trigonal Ga4P2AsSb (space group P3m1, #156), +2% strain applied along the [1-100] axis | r²SCAN (remark: doubtful: the k-mesh, or the interpolation on it, may be too coarse) | shortest distance from P to its first shell of neighbours: 2.358 Å
monoclinic SrCa5P3At3 (space group Cm, #8) | r²SCAN | shortest distance from P to its first shell of neighbours: 2.851 Å | longest distance from P to its first shell of neighbours: 3.006 Å
monoclinic AlIn3NP3 (space group Cm, #8) | r²SCAN | shortest distance from P to its first shell of neighbours: 2.379 Å | longest distance from P to its first shell of neighbours: 2.574 Å
monoclinic In4AsPSb2 (space group Cm, #8) | r²SCAN | shortest distance from P to its first shell of neighbours: 2.572 Å | longest distance from P to its first shell of neighbours: 2.626 Å